Computed values

Compound  Case  Functional  Remark  Result
Ruddlesden-Popper phase Sr3Ti2O7 with 1 Al-for-Ti and 1 Nb-for-Ti substitutions per 2 formula units  lowest arrangement found, stress-free, space group Amm2  r2SCAN+rVV10  not checked against measurements  average Nb–ligand bond length 1.978 angstrom; shortest Nb bond length 1.972 angstrom; effective coordination number (ECoN) of Nb 6; maximum Nb displacement from the ideal position 0.01 angstrom; maximum O displacement from the ideal position 0.08 angstrom
180° ferroelectric domain wall on (100) in tetragonal KNbO3  ε_xx = ε_yy = -3%, polar axis along z  r2SCAN+rVV10  -  mean Nb bond length inside a domain 1.923 angstrom; mean K bond length inside a domain 2.834 angstrom; average bond length of Nb at the domain wall 1.925 angstrom; average bond length of K at the domain wall 2.833 angstrom; mean K bond length at the transition state for domain-wall motion 2.833 angstrom; mean Nb bond length at the transition state for domain-wall motion 2.001 angstrom
perovskite SrTiO3 with 1 Y and 1 Nb both substituting for Ti per 4 formula units  stress-free P1 structure, lowest-energy arrangement identified  r2SCAN+rVV10  not checked against measurements  average Nb–ligand bond length 1.972 angstrom; shortest Nb bond length 1.944 angstrom; effective coordination number (ECoN) of Nb 5.7; maximum Nb displacement from the ideal position 0.12 angstrom; maximum O displacement from the ideal position 0.58 angstrom